{"compound": "monoclinic zirconium(IV) oxide", "system": "interstitial Zr, charge +3, spin 1/2, about C1 symmetry, nucleus: Zr with 7 O at 2.01 to 2.26 Å, 2.96 Å from the atom with the most spin", "method": "DD-PBE0 on HSE06 geometries", "remark": "hardly checked against measurements for such a metal; much of the isotropic part may be the PAW potential's error; the isotropic part is numerically unsure by about 3 MHz; the orbital term is left out, and may be large; the isotropic part lacks core polarization", "⁹¹Zr isotropic hyperfine coupling constant [MHz]": 5.05}